Simulation summary

Crystal; Space group; System; Method; Result
WMo2TiSe8; P3m1; -; vdW-DF2; cell volume per atom 23.8 A^3/atom
Ge2S3H2; R-3; (0001) plane strained biaxially by -0.75%; HSE06+D3; computed band gap Eg 3.67 eV